Compound  Space group  lab value  Method  Result
ZnCd3STe3  R3m, no. 160  -  DFT (r2SCAN)  density 5.481 g/cm^3; avg. NN distance rNN 2.660 Å; lattice constant a 4.434 Å; unit-cell edge length c 43.64 Å; ⟨dNN⟩ (Zn site, 4-fold coordination) 2.678 Å
Na2ZnSnSe3S  Cm  -  DFT (r2SCAN)  density 3.760 g/cm^3; avg. NN distance rNN 2.508 Å; lattice constant a 7.974 Å; lattice constant b 8.092 Å; unit-cell edge length c 7.882 Å; lattice angle β of the conventional cell 119.9 deg
BAl3N3P  Amm2, no. 38  -  DFT (PBEsol)  density 3.078 g/cm^3; avg. NN distance rNN 1.803 Å; lattice constant a 3.144 Å; lattice constant b 6.299 Å; unit-cell edge length c 8.976 Å; ⟨dNN⟩ (B site, 4-fold coordination) 1.793 Å
Cs2CaMgP2  P-4m2, no. 115  -  DFT (r2SCAN)  density 3.404 g/cm^3; avg. NN distance rNN 3.110 Å; lattice constant a 4.799 Å; unit-cell edge length c 8.309 Å; ⟨dNN⟩ (P site, 4-fold coordination) 2.787 Å
MgPtZn  Amm2, no. 38  -  DFT (r2SCAN)  density 10.40 g/cm^3; avg. NN distance rNN 2.698 Å; lattice constant a 4.457 Å; lattice constant b 2.882 Å; unit-cell edge length c 14.16 Å; ⟨dNN⟩ (Pt site, 12-fold coordination) 2.777 Å
Pb2CrO4  I4/mmm, no. 139  -  DFT (PBEsol)  density 9.597 g/cm^3; avg. NN distance rNN 2.103 Å; lattice constant a 3.777 Å; unit-cell edge length c 12.86 Å; ⟨dNN⟩ (Pb site, 9-fold coordination) 2.666 Å
Zr4Ti3VAs4  C2/m, no. 12  -  DFT (r2SCAN)  density 6.822 g/cm^3; avg. NN distance rNN 2.692 Å; lattice constant a 5.336 Å; lattice constant b 14.69 Å; unit-cell edge length c 5.336 Å; lattice angle β of the conventional cell 90.37 deg
CaBeSe2  I-42d  -  DFT (r2SCAN)  density 3.874 g/cm^3; avg. NN distance rNN 2.410 Å; lattice constant a 6.593 Å; unit-cell edge length c 8.166 Å; ⟨dNN⟩ (Ca site, 4-fold coordination) 2.905 Å
CsNCO  R3m, no. 160  -  hybrid DFT (HSE06)  density 2.627 g/cm^3; avg. NN distance rNN 1.690 Å; lattice constant a 4.777 Å; unit-cell edge length c 16.78 Å; ⟨dNN⟩ (Cs site, 6-fold coordination) 3.186 Å
Al2CO  P-4m2, no. 115  Al2CO (wurtzite type, P63mc): density = 3.09 g/cm³ (X-ray density, x-ray diffraction)  DFT (r2SCAN)  density 3.075 g/cm^3; avg. NN distance rNN 1.924 Å; lattice constant a 3.272 Å; unit-cell edge length c 4.133 Å; shortest Al–X distance (X any atom) 1.912 Å
ZrAuGa  P6_3mc, no. 186  -  DFT (r2SCAN)  density 10.67 g/cm^3; avg. NN distance rNN 2.676 Å; lattice constant a 4.381 Å; unit-cell edge length c 6.702 Å; shortest Au–X distance (X any atom) 2.597 Å
CaWSe4  I4_1/a, no. 88  -  DFT (r2SCAN)  density 5.303 g/cm^3; avg. NN distance rNN 2.448 Å; lattice constant a 6.488 Å; unit-cell edge length c 16.06 Å; mean distance between the Se site and its first-shell neighbors 2.324 Å
Ba3Al2Zn  P4/mmm  -  DFT (r2SCAN)  density 4.161 g/cm^3; avg. NN distance rNN 3.576 Å; lattice constant a 4.126 Å; unit-cell edge length c 12.46 Å; ⟨dNN⟩ (Al site, 14-fold coordination) 3.818 Å
BaSr2Mg  P4mm  -  DFT (r2SCAN)  density 2.830 g/cm^3; avg. NN distance rNN 3.835 Å; lattice constant a 4.327 Å; unit-cell edge length c 10.56 Å; ⟨dNN⟩ (Mg site, 8-fold coordination) 3.701 Å
CuNiGaAl  P4mm  -  DFT (r2SCAN)  density 7.347 g/cm^3; avg. NN distance rNN 2.498 Å; lattice constant a 2.907 Å; unit-cell edge length c 5.856 Å; ⟨dNN⟩ (Cu site, 14-fold coordination) 2.714 Å
NbMo2Ru  Ama2, no. 40  -  DFT (PBEsol)  density 10.34 g/cm^3; avg. NN distance rNN 2.564 Å; lattice constant a 4.993 Å; lattice constant b 7.057 Å; unit-cell edge length c 7.036 Å; ⟨dNN⟩ (Ru site, 12-fold coordination) 2.787 Å
BaSrGa4O8  F-43m, no. 216  -  DFT (r2SCAN)  density 5.770 g/cm^3; avg. NN distance rNN 2.090 Å; lattice constant a 8.993 Å; average distance from Sr to its 4 nearest neighbors 2.295 Å; average distance from Ba to its 4 nearest neighbors 2.343 Å
SnCdZn6Se8  P-42m, no. 111  -  hybrid DFT (HSE06)  density 5.094 g/cm^3; avg. NN distance rNN 2.527 Å; lattice constant a 5.888 Å; unit-cell edge length c 11.80 Å; ⟨dNN⟩ (Sn site, 4-fold coordination) 2.839 Å
Fr3Cs2HBr4  C2/m, no. 12  -  DFT (r2SCAN)  density 4.341 g/cm^3; avg. NN distance rNN 3.504 Å; lattice constant a 16.18 Å; lattice constant b 7.305 Å; unit-cell edge length c 11.45 Å; lattice angle β of the conventional cell 134.8 deg
Hg2CdTe3  Imm2, no. 44  -  DFT (r2SCAN)  density 7.005 g/cm^3; avg. NN distance rNN 2.841 Å; lattice constant a 4.650 Å; lattice constant b 13.93 Å; unit-cell edge length c 6.559 Å; ⟨dNN⟩ (Cd site, 4-fold coordination) 2.839 Å
MgGa3  I4/mmm, no. 139  -  DFT (r2SCAN)  density 5.429 g/cm^3; avg. NN distance rNN 2.888 Å; lattice constant a 4.084 Å; unit-cell edge length c 8.563 Å; ⟨dNN⟩ (Ga site, 12-fold coordination) 2.935 Å
Cd2PbSSeTe  I4mm, no. 107  -  DFT (r2SCAN)  density 7.157 g/cm^3; avg. NN distance rNN 2.856 Å; lattice constant a 4.195 Å; unit-cell edge length c 17.68 Å; ⟨dNN⟩ (Cd site, 6-fold coordination) 2.947 Å
HfSiO4  I-4m2  HfSiO4 (tetragonal, I41/amd): density = 7 g/cm³ (298 K)  DFT (r2SCAN)  density 6.661 g/cm^3; avg. NN distance rNN 1.825 Å; lattice constant a 3.718 Å; unit-cell edge length c 9.761 Å; ⟨dNN⟩ (Si site, 6-fold coordination) 1.831 Å
Rb2SBr6  Fm-3m, no. 225  -  hybrid DFT (HSE06)  density 3.792 g/cm^3; avg. NN distance rNN 2.763 Å; lattice constant a 10.61 Å; ⟨dNN⟩ (S site, 6-fold coordination) 2.479 Å